Formula & Functional & Remark & Result \\
\hline
junction between In$_{0.375}$Ga$_{0.625}$As$_{0.75}$P$_{0.25}$ and In$_{0.75}$Al$_{0.25}$As, pseudomorphic on InP(001) & HSE06 + SOC & - & conduction-band edge of In$_{0.75}$Al$_{0.25}$As above that of In$_{0.375}$Ga$_{0.625}$As$_{0.75}$P$_{0.25}$ 0.038 eV; valence-band edge of In$_{0.375}$Ga$_{0.625}$As$_{0.75}$P$_{0.25}$ above that of In$_{0.75}$Al$_{0.25}$As 0.068 eV; calculated energy gap of In$_{0.375}$Ga$_{0.625}$As$_{0.75}$P$_{0.25}$ 0.772 eV; calculated energy gap of In$_{0.75}$Al$_{0.25}$As 0.878 eV \\
MgGeAs$_{2}$(110)/GaAs(110) interface & HSE06 hybrid DFT & not checked against measurements & valence-band edge of MgGeAs$_{2}$ above that of GaAs -0.30 eV; conduction-band edge of MgGeAs$_{2}$ above that of GaAs -0.11 eV \\
YIn3 on Ga2AsSb(001) & r2SCAN meta-GGA & - & interface energy 0.08 J/m^2 \\
RbTbSe$_{2}$(10$\bar{1}$4)/SnSe(100) [Pnma] interface & r²SCAN+rVV10 & - & work of interfacial separation 0.49 J/m^2; minimum interfacial distance 2.97 Å; interface dipole Δ -0.56 eV \\
junction between Sr$_{0.5}$Ca$_{0.5}$Zr$_{0.5}$Sn$_{0.5}$O$_{3}$ and KNbO$_{3}$, pseudomorphic on Ba$_{0.5}$Ca$_{0.5}$SnO$_{3}$(001) & a dielectric-dependent hybrid + SOC & this method failed a lab check: barrier for electrons & conduction-band edge of KNbO$_{3}$ above that of Sr$_{0.5}$Ca$_{0.5}$Zr$_{0.5}$Sn$_{0.5}$O$_{3}$ -2.978 eV \\
junction between In$_{0.8125}$Al$_{0.1875}$As$_{0.6875}$P$_{0.3125}$ and InAs, pseudomorphic on InAs(001) & HSE06 + SOC & - & conduction-band edge of InAs above that of In$_{0.8125}$Al$_{0.1875}$As$_{0.6875}$P$_{0.3125}$ -0.377 eV; valence-band edge of In$_{0.8125}$Al$_{0.1875}$As$_{0.6875}$P$_{0.3125}$ above that of InAs -0.100 eV; calculated energy gap of In$_{0.8125}$Al$_{0.1875}$As$_{0.6875}$P$_{0.3125}$ 0.777 eV; calculated energy gap of InAs 0.300 eV \\
Al(111) on Pt2Si(100) (ThH2 structure) & r²SCAN+rVV10 & - & interfacial separation 1.91 Å \\
LaMg(100)/MgB$_{2}$(10$\bar{1}$1) interface & r²SCAN+rVV10 & - & work of interfacial separation 2.17 J/m^2; minimum interfacial distance 2.56 Å; CPD -1.09 eV \\
AuZn(111)/hexagonal BN(0001) contact & r²SCAN+rVV10 with HSE06 band edges & this method failed a lab check: a barrier's change between two metals on one substrate & Schottky barrier height for electrons 2.64 eV; Schottky barrier height for holes 2.87 eV \\
MgY on ZnO(000-1) & r2SCAN meta-GGA & - & interface energy -9.99 J/m^2 \\
CuAl$_{2}$(101)/AgTaF$_{6}$(001) interface & r²SCAN+rVV10 & - & minimum interfacial distance 1.87 Å; interface dipole Δ 0.43 eV \\
a-Be$_{0.6}$Tb$_{0.4}$O$_{1.2}$/GaN interface & dielectric-dependent PBE0 & a learned potential made the glass; 4f levels left out & calculated E$_{g}$ (insulator) 6.348 eV \\
CuAlS$_{2}$(110)/CaCO$_{3}$(21$\bar{3}$4) interface & r²SCAN+rVV10 with HSE06 band edges & - & valence-band edge of CuAlS$_{2}$ above that of CaCO$_{3}$ 3.09 eV; conduction-band edge of CuAlS$_{2}$ above that of CaCO$_{3}$ -0.90 eV \\
NbAu$_{2}$(11$\bar{2}$0)/MoO$_{3}$(100) contact & r²SCAN+rVV10 with HSE06 band edges & this method failed a lab check: a barrier's change between two metals on one substrate & Schottky barrier height for electrons 0.24 eV; Schottky barrier height for holes 2.96 eV \\
film of Sb(0001) on polar orthorhombic hafnia-structured HfO$_{2}$(100) & r²SCAN+rVV10 & this method failed a lab check: a work of adhesion's change between two substrates & work of separation (WoS) 0.42 J/m^2; work of adhesion (capped at twice the metal surface energy) 0.42 J/m^2; wetting angle 67 degrees \\
BaTiF$_{6}$(11$\bar{2}$0)/Cu$_{2}$MgSiS$_{4}$(010) interface & r²SCAN+rVV10 & - & work of interfacial separation 0.23 J/m^2; minimum interfacial distance 2.23 Å; interface dipole Δ -0.32 eV \\
PrPt$_{2}$(110)/MnIr(112) interface & r²SCAN+rVV10 & - & work of interfacial separation 4.20 J/m^2; minimum interfacial distance 2.67 Å; CPD -1.08 eV \\
Co(0001) on LaScO3(100) (orthorhombic perovskite structure) & r²SCAN+rVV10 with HSE06 band edges & - & Schottky barrier height for electrons 2.29 eV \\
Sm(0001)/CaS(100) contact & r²SCAN+rVV10 with HSE06 band edges & this method failed a lab check: a barrier's change between two metals on one substrate; 4f levels left out & Schottky barrier height for electrons 0.33 eV; Schottky barrier height for holes 3.06 eV \\
HfTe$_{2}$(0001)/LiAlSi(110) interface & r²SCAN+rVV10 & this method failed a lab check: work of separation & work of interfacial separation 0.35 J/m^2 \\
F-43m SiC(110) on R-3 MnTiO3(10-14) & r²SCAN+rVV10 & - & work of interfacial separation 2.97 J/m^2; minimum interfacial distance 1.67 Å; interface dipole Δ 1.08 eV \\
AlGaAs$_{2}$(100) [zincblende (110)]/PbZrO$_{3}$(001) interface & r²SCAN+rVV10 with HSE06 band edges & - & valence-band edge of AlGaAs$_{2}$ above that of PbZrO$_{3}$ 2.69 eV; conduction-band edge of AlGaAs$_{2}$ above that of PbZrO$_{3}$ 0.91 eV \\
α-Ga$_{2}$O$_{3}$(0001)–IrSn$_{2}$ interface & r²SCAN with HSE06 band edges & this method failed its lab check & Schottky barrier height for electrons 0.92 eV; Schottky barrier height for holes 3.70 eV \\
NdSe(100)/BaZnOS(010) interface & r²SCAN+rVV10 & this method failed a lab check: work of separation & work of interfacial separation 0.56 J/m^2 \\